DFT results

Cu₂NiPd₃Sn₂ (Pmmm) by HSEsol+SOC => density of states N(E) averaged over approximately EF ± 0.4 eV 0.355 states/eV per atom, alloy formation enthalpy from the Pmmm parent compounds Pd₂CuSn and Ni₂CuSn 9.914 meV per atom
Ru₃Sc₂Si₃Ti (Cm), As substitutional on Si (As_{Si}) (next to 3 Ru, 4 Sc and 2 Ti), on 1 of 9 sublattice sites by HISS+SOC => density of states N(E) averaged over approximately EF ± 0.4 eV 0.232 states/eV per atom